Relaxed structures from a DFT study of these cases:
- an O vacancy with added F near the interface of Hf0.5Zr0.5O2/SiO2 on Si(001)
- an O vacancy near the interface of Hf0.5Zr0.5O2/SiO2 on Si(001)

They can include metastable forms and reference structures, such as a clean host or a free molecule. Learned potentials proposed many of the starting structures, and made any amorphous part.

A periodic cell (FH4Hf17O130Si122Zr16, charge -1), relaxed in r2SCAN:
290
Lattice="10.8885 0 0 0 10.8885 0 1.0861 -0.355 38.0228" pbc="T T T"
O 2.85 2.741 0.13
O 8.315 8.122 0.184
Si 4.029 3.866 0.293
Si 9.458 9.279 0.267
Si 1.592 1.741 0.423
Si 2.006 7.059 0.391
Si 4.103 9.397 0.423
Si 7.202 6.979 0.503
Si 7.508 1.807 0.58
Si 9.18 3.586 0.607
Si 0.24 8.16 1.546
Si 2.826 0.062 1.617
Si 8.483 0.029 1.722
Si 5.67 2.792 1.656
Si 3.029 5.473 1.731
Si 5.633 8.205 1.746
Si 8.311 5.395 1.8
Si 0.101 2.775 1.857
Si 4.267 1.391 2.981
Si 9.784 6.807 3.002
Si 1.526 9.544 3.004
Si 1.557 4.169 3.079
Si 4.343 6.817 3.137
Si 7.031 9.584 3.053
Si 9.782 1.307 3.201
Si 6.924 4.116 3.162
Si 5.625 0.042 4.388
Si 8.345 2.72 4.447
Si 2.926 2.751 4.384
Si 0.211 5.504 4.448
Si 2.909 8.203 4.393
Si 8.403 8.178 4.374
Si 0.254 -0.039 4.502
Si 5.645 5.479 4.542
Si 1.604 1.386 5.798
Si 6.974 1.379 5.788
Si 4.247 4.096 5.811
Si 9.727 4.107 5.784
Si 7.061 6.848 5.811
Si 1.562 6.862 5.792
Si 9.729 9.512 5.804
Si 4.281 9.559 5.77
Si 8.352 0.013 7.119
Si 0.208 2.743 7.138
Si 2.904 5.487 7.142
Si 5.662 8.206 7.136
Si 2.947 0.033 7.172
Si 5.632 2.747 7.151
Si 8.391 5.465 7.181
Si 11.087 8.174 7.177
Si 4.309 1.397 8.539
Si 9.703 1.38 8.48
Si 1.55 4.133 8.501
Si 6.991 4.099 8.517
Si 4.293 6.831 8.489
Si 1.561 9.548 8.512
Si 7.021 9.56 8.512
Si 9.741 6.825 8.56
Si 11.033 -0.004 9.836
Si 2.942 2.804 9.848
Si 5.686 0.032 9.882
Si 8.345 2.724 9.871
Si 5.64 5.476 9.871
Si 11.097 5.455 9.909
Si 2.949 8.192 9.856
Si 8.359 8.198 9.897
Si 1.538 1.399 11.076
Si 9.666 4.109 11.225
Si 1.599 6.838 11.229
Si 6.99 6.828 11.243
Si 4.338 9.545 11.211
Si 7.034 1.35 11.299
Si 4.308 4.13 11.278
Si 9.718 9.536 11.291
Si 2.922 0.089 12.398
Si 11.051 2.682 12.453
Si 5.668 2.737 12.63
Si 2.961 5.53 12.636
Si 8.375 5.534 12.618
Si 11.079 8.126 12.599
Si 5.67 8.197 12.648
Si 8.336 -0.045 12.731
Si 1.449 4.127 13.749
Si 1.625 9.601 13.747
Si 4.204 1.384 13.882
Si 9.776 1.35 13.957
Si 6.998 4.13 13.986
Si 9.563 7.032 14.026
Si 4.26 6.945 14.085
Si 6.926 9.534 14.18
Si 10.816 5.335 15.034
Si 2.568 2.579 15.053
Si 0.549 0.196 15.186
Si 8.709 3.022 15.185
Si 3.266 8.82 15.222
Si 5.013 10.51 15.206
Si 5.856 5.731 15.318
O 1.562 1.412 15.615
O 9.794 4.164 15.674
O 7.17 6.586 15.767
Si 7.713 8.115 15.965
H 0.777 5.883 16.124
O 3.072 3.335 16.41
O 8.166 2.25 16.529
H 5.277 0.102 16.59
O 11.215 10.283 16.613
O 5.107 5.376 16.732
O 2.494 8.672 16.701
O 8.965 8.118 17.034
F 6.57 8.668 17.007
Si 1.3 9.377 17.559
Si 7.88 2.745 18.035
Si 2.608 3.388 17.951
O 6.489 3.569 17.998
O 10.068 5.931 18.045
O 1.085 3.977 18.082
Si 5.311 4.665 18.151
Si 9.828 7.52 18.246
O 11.262 8.268 18.291
O 9.249 3.488 18.541
O 2.693 1.907 18.577
O 3.828 4.215 18.665
Si 10.532 4.504 18.65
O 1.992 10.265 18.732
O 7.512 1.512 18.993
O 5.915 5.617 19.327
Si 2.09 0.774 19.532
O 9.047 7.731 19.694
O 0.589 1.29 19.921
O 6.69 10.108 20.023
O 10.777 4.74 20.235
Si 7.561 0.576 20.288
O 9.15 0.262 20.508
Si 6.382 5.224 20.826
O 2.96 0.615 20.889
Si 10.422 1.043 21.09
O 7.844 4.599 21.104
Si 9.225 8.013 21.273
Hf 6.019 8.814 21.314
O 5.308 4.171 21.48
O 6.367 6.687 21.55
O 10.385 8.995 21.633
O 7.093 1.255 21.675
O 3.283 5.772 21.719
Zr 9.751 4.488 21.829
O 10.052 2.422 21.936
O 4.169 8.253 21.965
O 7.869 8.588 22.077
O 2.864 3.162 22.201
Si 3.913 4.374 22.237
O 9.38 6.621 22.153
O 1.568 7.696 22.204
O 11.099 0.313 22.377
Si 3.037 7.194 22.431
O 5.451 10.274 22.606
Hf 3.154 1.063 22.792
O 11.322 4.809 23.19
Zr 0.714 9.248 23.171
O 2.613 9.991 23.319
Zr 7.598 6.642 23.378
Hf 6.602 0.869 23.558
O 4.905 1.942 23.605
O 1.624 1.836 23.798
O 3.864 4.592 23.902
O 6.475 5.013 23.874
Hf 10.459 1.566 23.984
O 8.434 1.973 24.049
O 8.875 4.876 23.989
O 3.353 7.198 24.105
O 5.892 7.611 24.128
Hf 1.868 3.843 24.226
Zr 4.464 9.206 24.164
O 11.494 7.845 24.738
Zr 10.446 6.036 24.785
O 10.644 10.647 24.799
O 8.738 7.469 24.852
O 6.27 10.162 24.927
Hf 5.05 5.929 25.045
O 3.734 0.332 25.137
Zr 7.536 3.621 25.079
O 11.004 3.087 25.313
O 1.408 5.483 25.521
O 6.59 1.687 25.58
Zr 4.549 2.212 25.78
O 2.715 3.032 25.972
O 5.603 4.032 25.998
Hf 2.166 7.324 26.077
O 3.724 8.766 26.093
O 6.722 6.277 26.383
O 3.781 6.043 26.582
O 8.643 9.752 26.594
O 9.8 5.999 26.673
Zr 6.843 -0.243 26.808
Hf 10.546 10.446 26.847
O 1.475 0.79 26.931
Hf 8.316 7.585 26.85
O 1.282 9.127 26.943
O 8.011 3.748 26.987
Zr 3.043 10.474 26.977
O 9.946 1.473 27.123
Hf 0.937 2.728 27.212
O 4.73 0.893 27.418
O 6.525 8.804 27.632
Zr 6.506 4.926 27.96
O 1.897 6.872 28.118
O 9.967 7.924 28.122
O 7.299 1.137 28.251
O 10.404 3.924 28.276
O 2.246 3.762 28.407
Hf 8.893 2.508 28.472
O 4.906 3.661 28.518
Zr 3.364 5.47 28.573
O 8.035 6.174 28.625
Hf 9.966 5.862 28.835
O 5.219 6.408 28.935
O 10.616 10.338 28.943
O 2.784 9.699 28.97
Zr 0.83 8.514 29.069
Zr 5.617 1.879 29.276
O 0.91 1.866 29.443
O 7.301 3.463 29.486
Hf 5.78 8.335 29.468
O 5.421 10.471 29.734
O 3.732 1.496 29.968
O 11.079 6.926 30.215
Hf 2.353 2.952 30.292
O 9.256 1.876 30.367
O 2.909 5.09 30.468
O 7.386 8.199 30.464
Hf 3.618 10.359 30.608
Zr 10.887 0.487 30.681
O 9.546 4.676 30.814
O 4.424 8.47 30.985
O 0.904 9.361 30.992
O 5.836 2.516 31.337
Zr 7.917 3.251 31.501
O 1.976 0.86 31.692
O 1.041 3.678 31.735
Si 10.572 4.505 32.041
Si 7.712 8.411 32.031
O 3.488 3.355 32.17
O 7.075 4.963 32.159
Hf 11.164 7.861 32.24
O 2.395 7.213 32.349
O 9.173 7.853 32.297
O 9.88 0.117 32.403
O 7.466 9.962 32.393
Si 4.83 2.597 32.617
Zr 2.511 5.174 32.571
O 7.787 1.708 32.734
O 11.22 5.811 32.723
O 3.218 9.837 32.787
O 6.505 7.609 32.863
Si 8.399 0.251 33.03
O 4.28 1.109 32.997
Hf 4.06 7.955 33.047
Si 2.762 0.476 33.087
O 9.753 3.598 33.15
O 4.734 5.954 33.054
Si 6.381 5.956 33.195
O 5.439 3.33 33.941
O 11.198 8.726 34.022
O 1.931 0.78 34.402
O 2.434 5.221 34.531
O 8.235 0.065 34.649
O 7.193 5.84 34.602
Si 9.979 3.443 34.813
O 3.412 7.637 34.907
O 11.507 2.886 35.142
O 8.784 2.512 35.334
O 9.26 7.474 35.327
O 3.48 2.556 35.408
O 9.64 4.918 35.367
Si 1.954 1.961 35.529
Si 5.107 2.816 35.472
Si 2.443 6.481 35.549
Si 10.752 8.155 35.457
O 6.19 1.587 35.619
Si 8.491 6.067 35.569
Si 7.801 1.252 35.659
O 11.821 7 35.829
O 5.434 3.831 36.704
O 10.802 9.246 36.687
O 1.863 1.278 36.993
O 2.874 5.908 37.005
O 7.87 6.003 37.065
O 8.156 0.798 37.154
H 5.835 9.612 37.231
H 10.746 3.643 37.294
O 4.107 7.906 37.962

A periodic cell (FH4Hf17O130Si122Zr16, charge -1), relaxed in r2SCAN:
290
Lattice="10.8885 0 0 0 10.8885 0 1.0861 -0.355 38.0228" pbc="T T T"
O 2.842 2.746 0.143
O 8.305 8.129 0.197
Si 4.023 3.87 0.286
Si 9.451 9.283 0.262
Si 1.585 1.743 0.419
Si 1.996 7.06 0.384
Si 4.094 9.4 0.409
Si 7.194 6.98 0.497
Si 7.502 1.81 0.571
Si 9.174 3.59 0.598
Si 0.232 8.161 1.538
Si 2.82 0.063 1.607
Si 5.665 2.796 1.648
Si 8.476 0.034 1.713
Si 3.022 5.476 1.723
Si 5.622 8.207 1.734
Si 0.091 2.777 1.849
Si 8.303 5.395 1.793
Si 4.261 1.391 2.967
Si 9.775 6.808 2.99
Si 1.519 9.545 2.991
Si 7.021 9.587 3.037
Si 1.549 4.171 3.064
Si 4.334 6.82 3.126
Si 9.774 1.31 3.19
Si 6.917 4.117 3.153
Si 5.616 0.04 4.374
Si 8.336 2.719 4.434
Si 2.916 2.751 4.364
Si 0.202 5.503 4.432
Si 2.899 8.203 4.379
Si 8.39 8.179 4.356
Si 0.246 -0.039 4.485
Si 5.635 5.481 4.527
Si 1.594 1.387 5.777
Si 6.965 1.376 5.772
Si 4.236 4.093 5.789
Si 9.719 4.107 5.765
Si 1.553 6.859 5.773
Si 7.046 6.853 5.793
Si 9.719 9.511 5.781
Si 4.27 9.558 5.754
Si 2.935 0.033 7.148
Si 8.344 0.007 7.099
Si 5.618 2.741 7.126
Si 11.088 2.743 7.119
Si 2.894 5.482 7.12
Si 5.646 8.204 7.125
Si 8.377 5.467 7.151
Si 11.073 8.172 7.15
Si 4.295 1.392 8.515
Si 9.698 1.374 8.455
Si 1.545 4.129 8.48
Si 6.979 4.101 8.478
Si 4.278 6.82 8.474
Si 9.723 6.824 8.529
Si 1.548 9.544 8.48
Si 7.007 9.561 8.493
Si 11.033 -0.008 9.81
Si 8.327 2.722 9.822
Si 2.936 2.798 9.828
Si 5.629 5.459 9.848
Si 2.93 8.193 9.829
Si 5.671 0.035 9.86
Si 11.079 5.458 9.87
Si 8.34 8.191 9.872
Si 1.539 1.39 11.055
Si 9.66 4.093 11.168
Si 1.567 6.843 11.195
Si 6.959 6.827 11.218
Si 4.327 9.534 11.181
Si 7.006 1.384 11.261
Si 4.299 4.121 11.264
Si 9.678 9.559 11.252
Si 2.94 0.085 12.379
Si 11.032 2.667 12.407
Si 5.662 2.743 12.649
Si 2.944 5.538 12.585
Si 8.322 5.466 12.551
Si 5.638 8.185 12.633
Si 11.087 8.192 12.552
Si 8.295 -0.007 12.674
Si 1.498 4.066 13.667
Si 1.633 9.626 13.732
Si 4.256 1.31 13.899
Si 9.756 1.35 13.911
Si 9.705 6.836 13.889
Si 6.998 4.139 14.023
Si 4.209 6.919 14.069
Si 6.96 9.514 14.12
Si 2.61 2.544 15.004
Si 10.932 5.226 15.043
Si 0.528 0.216 15.15
Si 8.725 3.005 15.185
Si 3.199 8.77 15.238
Si 5.041 10.399 15.233
Si 5.841 5.781 15.321
Si 8.23 7.908 15.401
O 1.537 1.439 15.551
O 9.844 4.123 15.647
O 7.015 6.848 15.651
H 0.877 5.847 16.091
O 3.093 3.358 16.325
O 8.199 2.239 16.525
O 11.157 10.316 16.547
H 5.337 -0.032 16.621
O 2.362 8.624 16.662
O 5.191 5.386 16.759
O 8.996 8.224 16.784
Si 1.121 9.308 17.528
Si 2.649 3.318 17.884
Si 7.959 2.746 18.047
O 6.557 3.553 18.014
O 10.33 5.94 17.978
O 1.149 3.911 18.072
Si 5.361 4.625 18.166
F 8.058 6.591 18.234
Si 9.527 7.397 18.186
O 11.02 8.267 18.183
O 2.709 1.786 18.379
O 9.321 3.506 18.501
O 3.884 4.092 18.61
Si 10.617 4.517 18.631
O 1.869 10.195 18.683
O 7.639 1.49 18.99
Si 2.071 0.73 19.407
O 5.837 5.563 19.388
O 0.618 1.353 19.843
O 9.188 7.908 19.786
O 6.793 10.091 20.019
O 10.816 4.713 20.231
Si 7.652 0.563 20.299
O 9.237 0.268 20.593
O 2.991 0.607 20.734
Si 6.392 5.184 20.854
Si 10.534 1.075 21.081
O 7.862 4.562 21.105
Hf 6.066 8.772 21.28
Si 9.253 8.051 21.353
O 5.319 4.137 21.526
O 7.119 1.275 21.646
O 6.386 6.646 21.574
O 3.292 5.783 21.726
Zr 9.777 4.511 21.817
O 10.283 9.084 21.94
O 10.124 2.427 21.954
O 4.211 8.247 21.957
O 2.828 3.186 22.122
O 7.852 8.546 22.139
Si 3.9 4.37 22.223
O 9.411 6.618 22.176
O 1.603 7.76 22.193
O 11.375 0.39 22.308
Si 3.061 7.214 22.428
Hf 3.045 1.102 22.635
O 5.577 10.198 22.593
O 11.332 4.829 23.205
Zr 0.8 9.292 23.239
O 2.73 10.045 23.305
Zr 7.602 6.635 23.396
Hf 6.601 0.864 23.512
O 4.819 1.82 23.537
O 1.674 1.893 23.857
O 3.868 4.549 23.897
O 6.479 4.99 23.891
Hf 10.503 1.609 23.974
O 8.465 1.964 24.049
O 8.884 4.881 24.005
O 3.364 7.196 24.104
O 5.902 7.588 24.165
Zr 4.51 9.22 24.174
Hf 1.874 3.884 24.263
O 10.704 -0.199 24.783
Zr 10.448 6.063 24.784
O 11.53 7.867 24.765
O 8.752 7.476 24.866
O 6.287 10.171 24.93
Zr 7.548 3.611 25.085
Hf 5.054 5.909 25.057
O 3.757 0.288 25.255
O 10.999 3.094 25.33
O 6.562 1.705 25.514
O 1.4 5.496 25.546
Zr 4.517 2.184 25.726
O 2.717 3.061 26.01
O 5.603 4.019 26.027
Hf 2.188 7.33 26.103
O 3.744 8.749 26.117
O 6.726 6.281 26.393
O 3.782 6.024 26.594
O 8.675 9.765 26.581
O 9.805 6.007 26.679
Zr 6.879 -0.232 26.796
Hf 10.579 10.464 26.845
Hf 8.327 7.589 26.854
O 1.502 0.796 26.971
O 8.016 3.745 26.997
O 1.303 9.136 26.969
Zr 3.074 10.466 27.027
O 9.963 1.479 27.136
Hf 0.952 2.732 27.228
O 4.746 0.963 27.446
O 6.555 8.829 27.638
Zr 6.509 4.93 27.961
O 1.908 6.88 28.14
O 9.972 7.925 28.136
O 7.309 1.153 28.234
O 10.41 3.93 28.287
O 2.24 3.774 28.436
Hf 8.903 2.514 28.477
O 4.9 3.714 28.577
Zr 3.38 5.475 28.594
O 8.039 6.175 28.632
Hf 9.969 5.865 28.837
O 5.223 6.438 28.939
O 10.622 10.344 28.941
O 2.787 9.682 29.028
Zr 11.717 8.516 29.083
Zr 5.614 1.9 29.255
O 0.907 1.871 29.463
O 7.302 3.461 29.49
Hf 5.797 8.349 29.471
O 5.432 10.477 29.728
O 3.739 1.501 29.984
O 11.076 6.922 30.231
Hf 2.356 2.952 30.304
O 9.247 1.87 30.377
O 2.911 5.098 30.491
O 7.399 8.199 30.474
Hf 3.648 10.37 30.632
Zr 10.883 0.486 30.686
O 9.542 4.67 30.825
O 4.462 8.483 31.016
O 11.754 9.36 31.009
O 5.836 2.516 31.343
Zr 7.91 3.245 31.499
O 1.974 0.854 31.703
O 1.04 3.676 31.748
Si 10.569 4.501 32.048
Si 7.71 8.41 32.042
O 3.483 3.352 32.187
O 7.074 4.962 32.166
Hf 11.154 7.854 32.242
O 9.165 7.847 32.326
O 9.879 0.126 32.418
O 2.393 7.216 32.356
O 7.463 9.962 32.402
Si 4.829 2.593 32.616
Zr 2.504 5.174 32.572
O 11.215 5.805 32.736
O 7.78 1.711 32.753
O 3.214 9.833 32.805
O 6.504 7.608 32.876
Si 8.396 0.253 33.035
O 4.278 1.105 33.004
Hf 4.061 7.952 33.05
Si 2.757 0.472 33.094
O 4.733 5.951 33.067
O 9.751 3.593 33.161
Si 6.379 5.955 33.197
O 5.437 3.325 33.945
O 11.201 8.724 34.03
O 1.928 0.779 34.412
O 2.426 5.217 34.54
O 7.191 5.836 34.608
O 8.23 0.063 34.657
Si 9.975 3.441 34.816
O 3.412 7.636 34.921
O 11.501 2.885 35.156
O 9.259 7.472 35.341
O 8.781 2.513 35.353
O 3.476 2.555 35.423
O 9.638 4.915 35.379
Si 1.949 1.962 35.529
Si 5.102 2.815 35.47
Si 2.44 6.48 35.549
Si 10.752 8.153 35.458
O 6.184 1.587 35.633
Si 8.489 6.064 35.567
Si 7.795 1.252 35.658
O 11.821 7.004 35.852
O 5.427 3.833 36.705
O 10.793 9.25 36.689
O 1.855 1.278 36.997
O 2.869 5.901 37.008
O 7.864 6.002 37.066
O 8.146 0.792 37.157
H 5.826 9.613 37.218
H 10.749 3.656 37.293
O 4.095 7.91 37.963

A periodic cell (FH4Hf17O130Si122Zr16, charge -1), relaxed in r2SCAN:
290
Lattice="10.8885 0 0 0 10.8885 0 1.0861 -0.355 38.0228" pbc="T T T"
O 2.826 2.74 0.167
O 8.284 8.129 0.211
Si 4.011 3.859 0.294
Si 9.44 9.273 0.259
Si 1.567 1.736 0.423
Si 1.979 7.047 0.379
Si 4.073 9.396 0.426
Si 7.177 6.974 0.494
Si 7.486 1.802 0.572
Si 9.154 3.583 0.609
Si 0.21 8.144 1.542
Si 2.795 0.056 1.623
Si 8.457 0.022 1.716
Si 5.645 2.78 1.659
Si 3 5.465 1.728
Si 5.602 8.194 1.742
Si 8.276 5.388 1.802
Si 0.069 2.764 1.858
Si 4.236 1.383 2.983
Si 9.748 6.798 3.002
Si 1.49 9.532 3.001
Si 6.999 9.576 3.045
Si 1.524 4.162 3.074
Si 4.306 6.81 3.134
Si 9.745 1.299 3.201
Si 6.889 4.108 3.163
Si 5.588 0.026 4.387
Si 2.885 2.74 4.381
Si 8.305 2.708 4.446
Si 0.172 5.489 4.445
Si 2.869 8.191 4.391
Si 8.361 8.168 4.372
Si 5.602 5.468 4.54
Si 0.213 10.836 4.498
Si 1.559 1.374 5.793
Si 6.931 1.366 5.787
Si 4.201 4.085 5.807
Si 9.685 4.094 5.781
Si 1.52 6.848 5.787
Si 7.011 6.839 5.81
Si 4.238 9.546 5.769
Si 9.686 9.5 5.801
Si 8.307 -0.002 7.119
Si 5.579 2.729 7.146
Si 11.048 2.726 7.137
Si 2.855 5.471 7.141
Si 5.608 8.191 7.144
Si 2.898 0.018 7.166
Si 8.339 5.449 7.17
Si 11.04 8.157 7.17
Si 4.252 1.382 8.536
Si 9.659 1.361 8.484
Si 1.499 4.117 8.499
Si 6.939 4.083 8.504
Si 4.235 6.81 8.498
Si 9.686 6.808 8.547
Si 1.512 9.529 8.506
Si 6.968 9.552 8.51
Si 10.992 -0.026 9.839
Si 2.882 2.783 9.848
Si 5.63 0.024 9.88
Si 8.282 2.704 9.859
Si 5.584 5.445 9.868
Si 11.03 5.437 9.899
Si 2.886 8.177 9.864
Si 8.305 8.181 9.884
Si 1.482 1.381 11.09
Si 9.606 4.082 11.212
Si 1.515 6.82 11.227
Si 6.921 6.823 11.226
Si 4.285 9.533 11.207
Si 6.963 1.357 11.3
Si 4.244 4.107 11.277
Si 9.639 9.536 11.282
Si 2.891 0.08 12.408
Si 10.964 2.64 12.457
Si 2.89 5.513 12.615
Si 8.26 5.47 12.585
Si 5.611 8.178 12.643
Si 11.035 8.165 12.596
Si 8.258 -0.046 12.717
Si 5.604 2.733 12.659
Si 1.443 4.035 13.704
Si 1.589 9.606 13.757
Si 4.213 1.307 13.926
Si 9.684 1.321 13.98
Si 6.912 4.147 14.03
Si 9.654 6.808 13.957
Si 4.18 6.92 14.057
Si 6.934 9.467 14.176
Si 2.551 2.512 15.044
Si 10.855 5.163 15.085
Si 0.48 0.173 15.19
Si 8.591 2.984 15.207
Si 3.216 8.78 15.222
Si 5.028 10.404 15.244
Si 5.742 5.767 15.363
Si 8.164 7.828 15.504
O 1.497 1.385 15.585
O 9.745 4.072 15.67
O 6.973 6.753 15.796
H 0.78 5.783 16.151
O 2.973 3.335 16.369
O 7.91 2.284 16.512
H 5.294 -0.048 16.644
O 11.157 10.248 16.597
O 4.958 5.436 16.741
O 2.453 8.662 16.691
O 8.843 8.092 16.977
Si 1.243 9.345 17.561
Si 2.468 3.341 17.914
O 9.973 5.894 17.931
Si 7.682 2.808 18.04
O 6.314 3.679 18.024
O 0.933 3.897 18.003
Si 5.103 4.762 18.216
Si 9.744 7.476 18.206
O 11.196 8.194 18.186
O 9.151 3.412 18.431
O 2.611 1.836 18.47
O 3.625 4.209 18.631
Si 10.393 4.461 18.596
O 1.915 10.22 18.739
O 7.312 1.585 19.005
O 5.481 5.763 19.399
Si 2.064 0.749 19.523
F 7.744 5.254 19.544
O 9.04 7.751 19.657
O 0.594 1.301 19.933
O 6.674 10.121 19.978
O 10.64 4.726 20.157
Si 7.521 0.602 20.259
O 9.13 0.342 20.359
Si 6.54 5.332 20.667
O 2.985 0.613 20.838
Si 10.379 1.067 21.063
Si 9.307 8.063 21.239
Hf 6.086 8.857 21.349
O 5.456 4.237 21.399
O 6.464 6.81 21.416
O 10.526 9.021 21.445
O 7.132 1.233 21.685
O 3.362 5.775 21.725
O 7.793 4.812 21.794
O 10.041 2.453 21.9
Zr 9.788 4.52 21.879
O 4.224 8.277 21.981
O 7.977 8.679 22.048
O 3.033 3.167 22.161
Si 4.079 4.394 22.194
O 9.53 6.706 22.163
O 1.634 7.694 22.181
O 10.986 0.302 22.362
Si 3.103 7.193 22.424
O 5.417 10.348 22.611
Hf 3.257 1.072 22.749
O 11.395 4.829 23.148
Zr 0.754 9.252 23.103
Zr 7.635 6.522 23.233
O 2.624 10.022 23.282
Hf 6.657 0.866 23.581
O 4.985 1.973 23.624
O 1.675 1.856 23.672
O 3.974 4.606 23.88
Hf 10.507 1.576 23.964
O 6.538 5.003 24.015
O 5.933 7.589 24.04
O 8.488 1.945 24.06
O 8.988 4.82 24.061
O 3.388 7.213 24.106
Zr 4.499 9.204 24.147
Hf 1.959 3.861 24.159
O 11.529 7.885 24.702
O 10.73 -0.214 24.797
Zr 10.488 6.064 24.756
O 8.728 7.397 24.811
O 6.317 10.149 24.915
O 3.776 0.338 25.116
Zr 7.61 3.608 25.105
Hf 5.106 5.969 25.066
O 11.093 3.088 25.271
O 1.459 5.502 25.474
O 6.647 1.682 25.596
Zr 4.602 2.242 25.759
O 2.761 3.043 25.916
O 5.648 4.03 26.085
Hf 2.194 7.34 26.053
O 3.764 8.773 26.08
O 6.71 6.333 26.446
O 3.8 6.057 26.584
O 8.695 9.752 26.555
O 9.867 6.034 26.664
Zr 6.908 -0.228 26.794
Hf 8.355 7.577 26.797
Hf 10.592 10.464 26.826
O 1.524 0.816 26.941
O 1.322 9.147 26.93
O 8.063 3.771 27.016
Zr 3.093 10.495 26.952
O 9.985 1.497 27.103
Hf 0.979 2.753 27.164
O 4.759 0.931 27.414
O 6.559 8.847 27.639
Zr 6.534 4.938 27.983
O 1.898 6.874 28.1
O 10.001 7.949 28.114
O 7.342 1.143 28.257
O 10.455 3.937 28.265
O 2.296 3.761 28.374
Hf 8.943 2.519 28.474
O 4.929 3.701 28.604
Zr 3.391 5.491 28.56
O 8.086 6.172 28.624
Hf 10.015 5.884 28.807
O 10.656 10.362 28.935
O 5.234 6.437 28.95
Zr 0.859 8.531 29.047
O 2.83 9.698 28.951
Zr 5.645 1.883 29.274
O 0.932 1.886 29.459
O 7.338 3.456 29.496
Hf 5.806 8.361 29.457
O 5.44 10.492 29.747
O 3.755 1.504 29.975
O 11.099 6.951 30.217
Hf 2.385 2.972 30.267
O 9.284 1.876 30.378
O 2.877 5.121 30.453
O 7.409 8.211 30.461
Hf 3.628 10.368 30.599
Zr 10.919 0.498 30.675
O 9.581 4.666 30.818
O 4.454 8.488 30.997
O 0.952 9.373 30.983
O 5.878 2.496 31.352
Zr 7.952 3.248 31.494
O 2.003 0.863 31.7
O 1.079 3.673 31.751
Si 10.608 4.504 32.04
Si 7.735 8.421 32.025
O 3.537 3.386 32.138
O 7.1 4.962 32.159
Hf 11.187 7.869 32.211
O 9.195 7.864 32.301
O 9.913 0.11 32.407
O 2.417 7.229 32.352
O 7.489 9.971 32.398
Zr 2.537 5.187 32.548
Si 4.857 2.61 32.611
O 11.248 5.82 32.714
O 7.832 1.72 32.76
O 3.252 9.851 32.808
O 6.532 7.615 32.862
Si 8.433 0.253 33.028
O 4.289 1.142 33.035
O 4.755 5.964 33.045
Hf 4.085 7.969 33.035
Si 2.783 0.486 33.092
O 9.787 3.606 33.162
Si 6.401 5.963 33.18
O 5.446 3.348 33.948
O 11.216 8.722 34.019
O 1.94 0.786 34.407
O 2.448 5.217 34.523
O 7.204 5.841 34.599
O 8.262 0.064 34.654
Si 9.995 3.448 34.814
O 3.437 7.635 34.913
O 11.518 2.894 35.171
O 9.272 7.471 35.341
O 8.805 2.516 35.355
O 3.489 2.554 35.439
O 9.65 4.918 35.386
Si 10.768 8.149 35.444
Si 1.961 1.962 35.528
Si 5.114 2.817 35.465
Si 2.459 6.479 35.53
Si 7.814 1.256 35.645
O 6.204 1.594 35.618
Si 8.498 6.066 35.56
O 11.841 7.005 35.842
O 5.431 3.818 36.72
O 10.796 9.236 36.691
O 1.855 1.273 36.997
O 2.877 5.896 36.998
O 7.863 6.002 37.059
O 8.145 0.795 37.153
H 5.806 9.615 37.239
H 10.734 3.652 37.308
O 4.071 7.91 37.982
